Compound	Case	Functional	Remark	Length of the reacting H–Cl bond in the transition-state structure [Å]	Length of the reacting Hf–N bond in the transition-state structure [Å]	Length of the reacting N–H bond in the transition-state structure [Å]	Length of the reacting Hf–Cl bond in the transition-state structure [Å]
aminated monoclinic HfO2(001), with 3.8 bridging NH2 and 3.8 bridging OH per nm²	reaction N-H* + HfCl4 → N-HfCl3* + HCl at a full inhibitor layer of aniline (bound by aniline + NH2* → C6H6N* + NH3; 3.8 per nm²), less one molecule per cell,, 1.06 nm² cell	r2SCAN+rVV10	the slab has a lower form	1.40	2.07	1.64	3.44